First-principles data

formula  space group  case  method  result
Sn2Se3  R-3m  -  r2SCAN+rVV10  formation energy -0.43 eV/atom
La<sub>4</sub>As<sub>2</sub>SSe<sub>2</sub>  C2/m  -2% uniaxial strain along [010]  hybrid DFT (HSE06)  calculated band gap 0.00 eV